| crystal | space group | theory | E_form [eV atom⁻¹] |
|---|---|---|---|
| Chevrel-phase NaMo6Se8 | - | DFT-r2SCAN | -0.71 |
| RbPbPdF6 | Imma, #74 | DFT-r2SCAN | -2.23 |
| C5H9DyN2O8 | C2221, #20 | r2SCAN+rVV10 | -1.10 |
| Sc2Pt4GaSn | Amm2, #38 | DFT-r2SCAN | -1.02 |
| CdGaAlSe4 | I-4, #82 | r2SCAN+rVV10 | -0.84 |
| SrPt6B4 | P-3m1, #164 | DFT-r2SCAN | -0.49 |
| CaSc2Rh3 | P4/mmm, #123 | DFT-r2SCAN | -0.85 |
| SrAg4In2Al | R-3m, #166 | DFT-r2SCAN | -0.15 |
| Ba2GdUO6 | C2/m, #12 | r2SCAN+U | -3.56 |
| Y5Fe2Ag | I4/mcm, #140 | DFT-r2SCAN | -0.01 |
| Mn2TiS4 | Cm | DFT-r2SCAN | -1.24 |
| NbFe4Al3 | P4/mmm | DFT-r2SCAN | -0.19 |
| LaTaO4 | P21/c, #14 | DFT-r2SCAN | -3.41 |
| Ba4SnTeI2 | P2/m, #10 | r2SCAN+rVV10 | -1.61 |
| AgS2 | Cc, #9 | DFT-r2SCAN | -0.01 |
| CaZrTeO6 | P312, #149 | DFT-r2SCAN | -2.51 |